Simulation summary

## La5MgIr3O16 (space group P-1)
r²SCAN results
elastic tensor component C45: 3.9 GPa
elastic tensor component C46: -0.9 GPa
elastic tensor component C56: 3.9 GPa

## C12H18N4NiO3 (space group P-1)
r2SCAN+rVV10 results
electron effective mass m*: 4.10 m_0

## Nb3S4 (space group C2/m, #12)
r²SCAN results
Pugh ratio (K/G): 1.67
speed of sound (longitudinal): 6.08 km/s
speed of sound (transverse waves): 3.51 km/s
average elastic wave velocity vm: 3.89 km/s
Debye temperature TD: 442 K
glass limit of κ_lat: 1.1 W/mK

## Ca2VH6 (space group Fm-3m)
r2SCAN shifted to the HSE06 gap results
long-wavelength limit of the optical refractive index n∞: 2.04
electronic contribution to the dielectric constant: 4.15
589 nm refractive index: 2.12
Abbe no.: 15
threshold energy for direct absorption of 1 per micrometer: 3.32 eV
calculated blueshift of the absorption onset from the bandgap: 0.31 eV